1. ε1-Cu3Ge, under biaxial strain of +2% in the (001) plane, other dimensions fixed: PET-MAD-S 1.6 (machine-learned potential) ΔE vs. the undeformed cell 7.916 meV atom⁻¹, mean in-plane stress σ∥ (positive = tensile) 4.902 GPa
2. MoNi7 intermetallic [Fm-3m], under biaxial strain of -4.5% in the (001) plane, other dimensions fixed: EAM (force field) ΔE vs. the undeformed cell 61.12 meV atom⁻¹, mean in-plane stress σ∥ (positive = tensile) -21.60 GPa
3. Sr3Sb2P [P-62m], [1-100]–[11-20] shear strain: +2.4%: PBEsol ΔE vs. the undeformed cell 0.983 meV atom⁻¹, shearing stress (τ) 0.402 GPa
4. ordered InP0.8Sb0.2 [I-4m2], -0.75% axial strain in the [001] direction: PBEsol ΔE vs. the undeformed cell 0.232 meV atom⁻¹, stress along the uniaxial loading direction (positive for tension) -0.369 GPa